| compound | system | theory | remark | result |
|---|---|---|---|---|
| bare β-Mo$_{2}$N-type tetragonal W$_{2}$N(001) | ordered monolayer of the thiol C10H5F17S (R-SH → RS* + ½ H2, R = 1H,1H,2H,2H-perfluorodecyl), 2.73 molecules per square nanometre, with 1 in the computational cell | r²SCAN+rVV10 on rev-vdW-DF2 geometries | not checked against measurements; the uncoated surface has a lower, rebuilt form | grafting energy per molecule from the vapour onto the ungrafted surface (favourable when negative) -3.21 eV |
| bare Ni(111) | ordered monolayer of the thiol C12H23F3S (R-SH → RS* + ½ H2, R = 12,12,12-trifluorododecyl), 4.81 molecules per nm², 1 per cell | rev-vdW-DF2 | not checked against measurements | grafting energy per molecule from the vapour onto the ungrafted surface (favourable when negative) -2.63 eV; reaction energy per unit area relative to the uncoated surface and gas-phase molecules (negative = favorable) -12.6 eV/nm²; work function Φ of the uncoated substrate 5.38 eV |
| bare AlN(10$\bar{1}$0) surface | ordered monolayer of the phosphonic acid C7H9O3P (R-PO(OH)2 → RPO3H* + H*, R = benzyl, H* on a surface anion), 4.32 molecules per square nanometre, with 2 in the computational cell | BEEF-vdW on rev-vdW-DF2 geometries | not checked against measurements; protons moved, so the layer isn't quite the equation's product; the molecules pull a cation off the surface, and may etch it | grafting energy per molecule from the vapour onto the ungrafted surface (favourable when negative) -5.61 eV |
| bare rutile TiO$_{2}$(110) | ordered monolayer of the carboxylic acid C5H10O2 (R-COOH → RCOO* + H*, R = butyl, H* on a surface anion), 3.49 molecules per square nanometre, with 2 in the computational cell | r²SCAN+rVV10 on rev-vdW-DF2 geometries | not checked against measurements; sensitive to the slab's thickness; protons moved, so the layer isn't quite the equation's product | grafting energy per molecule from the vapour onto the ungrafted surface (favourable when negative) -2.09 eV |
| bare tetragonal SrTiO3(001), SrO-ended | ordered monolayer of the phosphonic acid C12H27O3P (R-PO(OH)2 → RPO3H* + H*, R = dodecyl, H* on a surface anion), 3.3 molecules per square nanometre, with 1 in the computational cell | BEEF-vdW on rev-vdW-DF2 geometries | not checked against measurements; protons moved, so the layer isn't quite the equation's product; includes a rearrangement of the surface | grafting energy per molecule from the vapour onto the ungrafted surface (favourable when negative) -3.79 eV |
| pristine Au(111) | ordered monolayer of the thiol C11H24OS (R-SH → RS* + ½ H2, R = 11-hydroxyundecyl), 5.49 molecules per square nanometre, with 2 in the computational cell | rev-vdW-DF2 | not checked against measurements; without the metal adatoms that real thiolates bind; without the herringbone reconstruction | grafting energy per molecule from the vapour onto the ungrafted surface (favourable when negative) -1.42 eV; reaction energy per unit area relative to the uncoated surface and gas-phase molecules (negative = favorable) -7.8 eV/nm² |
| hydroxylated wurtzite ZnO(0001), with 5.6 bridging OH per nm² | ordered monolayer of the aminosilane C14H16F17NSi (O-H* + R-SiMe2(NMe2) → O-SiMe2R* + HNMe2, R = 1H,1H,2H,2H-perfluorodecyl), 2.77 molecules per square nanometre, with 1 in the computational cell | BEEF-vdW on rev-vdW-DF2 geometries | not checked against measurements; the polar slab has an unscreened field | grafting energy per molecule from the vapour onto the ungrafted surface (favourable when negative) -1.62 eV |
| pristine Rh(111) | ordered monolayer of the alkyne C12H5F17 (R-C≡CH → RCC* + ½ H2, R = 1H,1H,2H,2H-perfluorodecyl), 2.68 molecules per square nanometre, with 1 in the computational cell | BEEF-vdW on rev-vdW-DF2 geometries | not checked against measurements | grafting energy per molecule from the vapour onto the ungrafted surface (favourable when negative) -2.30 eV; work function Φ of the uncoated substrate 5.36 eV |
| bare GaN(10-10) | ordered monolayer of the phosphonic acid C2H7O3P (R-PO(OH)2 → RPO3H* + H*, R = ethyl, H* on a surface anion), 4.06 molecules per nm², 2 per cell | optB88-vdW on rev-vdW-DF2 geometries | not checked against measurements; protons moved, so the layer isn't quite the equation's product | grafting energy per molecule from the vapour onto the ungrafted surface (favourable when negative) -4.64 eV |